the study of doping limits (r²SCAN, against HSE06's band edges) run on Al3GaN4 (Pm) finished: depth of the n-type pinning level below the bottom of the conduction band = -0.07 eV, Fermi-level limit for hole doping, measured upward from the top of the valence band = 0.24 eV
the study of doping limits (r²SCAN, against HSE06's band edges) run on KTaO3 (Pm-3m) finished: depth of the n-type pinning level below the bottom of the conduction band = -1.26 eV, Fermi-level limit for hole doping, measured upward from the top of the valence band = 0.91 eV